Simulation summary

Task: estimate the DFT-PBEsol result for the V$_{\mathrm{Zn}}$[0] defect (site 4 of 5) in S$_{4}$Se$_{3}$TeZn$_{8}$ in #25 (32 atoms per supercell).
Answer: calculated largest gap near E$_{F}$ 1.264 eV and calculated energy gap between occupied and unoccupied states 0.000 eV

Q: What does DFT (LDA) give for the indium sulfide In$_{3}$S$_{4}$ in #227?
A: The formation energy per atom is -0.65 eV per atom.

Q: What does HISS give for the (11-20) surface of Ca2Mg2Cu in R-3m (7.8 Å film)?
A: The average DOS within approximately ±0.2 eV of the Fermi level is 0.676 states/eV per atom.

Task: estimate the r2SCAN-L result for the (001) surface plane of cesium mercury fluoride Cs$_{2}$HgF$_{4}$ in #139 (film 14.2 angstroms in thickness).
Answer: electron affinity 2.41 eV

Task: estimate the rev-vdW-DF2 result for the As$_{\mathrm{Te}}$ defect (9-fold site) in S$_{2}$SnTe$_{2}$W in #8 (1 out of 12) (remark: doubtful: the cells may differ in a second way, such as a distortion that only some of them made, so their differences needn't come from the stated change).
Answer: average DOS within approximately ±0.4 eV of the Fermi level 0.391 states/eV per atom

Q: What does HSE12s give for the Hg$_{\mathrm{Ga}}$ defect (11-fold site) in Co$_{2}$Ga$_{3}$ intermetallic in #164 (5.56% Hg doping)?
A: The average DOS within approximately ±0.4 eV of the Fermi level is 0.471 states/eV per atom.

Task: estimate the HSEsol result for the V$_{\mathrm{O}}$[0] defect (4-fold site) in dilithium metasilicate in #36 (36 atoms per supercell).
Answer: calculated largest gap near E$_{F}$ 5.207 eV and calculated energy gap between occupied and unoccupied states 5.207 eV

Q: What does PET-OMat-S (machine-learned potential) give for MoCo3SiGe3 in P1?
A: The isotropic shear modulus μ (Hill approximation) is 68.71 GPa, the Hill Young's modulus E$_{H}$ is 179.9 GPa, the maximum zone-centre vibrational frequency of the computational cell is 396.1 cm^-1, the energy relative to the composition-weighted average of MoCo$_{3}$Si$_{4}$ and MoCo$_{3}$Ge$_{4}$ in their R3 forms is 10.22 meV per atom, the ν$_{VRH}$ is 0.309 and the longitudinal sound velocity v$_{l}$ (polycrystalline) is 5.528 km/s.

Task: estimate the PET-MAD-S 1.6 (machine-learned potential) result for CaCu2GeSe4 in I-42m.
Answer: elastic stiffness constant C$_{44}$ 17.15 GPa, ν$_{VRH}$ 0.383, longitudinal sound velocity v$_{l}$ (polycrystalline) 3.820 km/s, shear sound speed (polycrystalline) 1.665 km/s and θ$_{D}$ from elastic constants 194.2 K

Task: estimate the SCAN+rVV10 result for the (100) surface plane of hafnium silicide Hf$_{3}$Si in #139 (film 8.2 angstroms in thickness) (remark: doubtful: it includes the strain energy of another functional's geometry).
Answer: surface formation energy 1.99 J/m2

Q: What does TM give for a (010)-oriented film of MgIn$_{3}$Sn$_{2}$ intermetallic (thickness ≈ 14 Å, indices referred to the ordered cell, Ge substituted for the outermost Sn)?
A: The vacuum work function is 4.13 eV.

Q: What does r2SCAN-L give for Ga$_{4}$In$_{2}$S$_{3}$Se$_{2}$Te in #8?
A: The average electron effective mass is 0.27 m₀.

Task: estimate the HSE03 result for a (010)-oriented film of hafnium zinc silicide Hf$_{2}$ZnSi (thickness ≈ 9 Å, indices referred to the ordered cell, Hg substituted for the outermost Zn).
Answer: average DOS within approximately ±0.2 eV of the Fermi level 0.719 states/eV per atom

Task: estimate the SCAN+rVV10 result for GeTe$_{2}$Y$_{3}$ in #164.
Answer: average DOS within approximately ±0.2 eV of the Fermi level 0.322 states/eV per atom

Task: estimate the r2SCAN+D3(BJ) result for a neutral Al vacancy (site 3 of 6) in GaAl6P6As in R3m (42-atom cell).
Answer: calculated largest gap near E$_{F}$ 0.820 eV and calculated energy gap between occupied and unoccupied states 0.000 eV

Task: estimate the PET-MAD-S 1.6 (machine-learned potential) result for Pd substituting for Ir (13-fold site) in Ir3Si in I4/mcm (1 in 24).
Answer: substitution energy E$_{sub}$ 0.36 eV